Calculated properties

We ran r2SCAN+rVV10 on a free-standing (111) film of 10 cation layers cut from polar orthorhombic (Pca21) ZrO2 (polar axis c, with 4 H2O taken up on each face and 1 × (H⁺ taken off on the positive face and H⁺ added on the negative face) per 46 Å² cell) (remark: not checked against measurements) and found that its percentage change from bulk in the separation of cation layers 1 and 2 (labelled from the positively polarised face) is -0.6 %, its percentage change from bulk in the separation of cation layers 2 and 3 (labelled from the positively polarised face) is -0.3 %, its percentage change from bulk in the separation of cation layers 3 and 4 (labelled from the positively polarised face) is -0.1 %, its percentage change from bulk in the separation of cation layers 4 and 5 (labelled from the positively polarised face) is 0.0 %, its percentage change from bulk in the separation of cation layers 5 and 6 (labelled from the positively polarised face) is 0.0 % and its percentage change from bulk in the separation of cation layers 6 and 7 (labelled from the positively polarised face) is 0.0 %. When a free-standing (001) film of 6 cation layers cut from monoclinic (P21/c) HfO2 (at -3% biaxial strain, bare) is calculated with r2SCAN+rVV10 (remark: this method missed its lab check), the bulk-referenced out-of-plane strain between cation planes 1 and 2 (labeled from the surface, two-face average) is 0.8 %, the bulk-referenced out-of-plane strain between cation planes 2 and 3 (labeled from the surface, two-face average) is 0.5 % and the bulk-referenced out-of-plane strain between cation planes 3 and 4 (labeled from the surface, two-face average) is 0.4 %. When an m-Hf<sub>0.5</sub>Zr<sub>0.5</sub>O<sub>2</sub> (-101) slab in vacuum (P21/c, 4 cation layers) (Hf planes alternating with Zr planes, no capping or adsorbates) is calculated with r2SCAN+rVV10 (remark: this method missed its lab check; the film left that phase as it relaxed, and what it became depends on the search), the bulk-referenced out-of-plane strain between cation planes 1 and 2 (labeled from the surface, two-face average) is -9.3 % and the bulk-referenced out-of-plane strain between cation planes 2 and 3 (labeled from the surface, two-face average) is -16.8 %.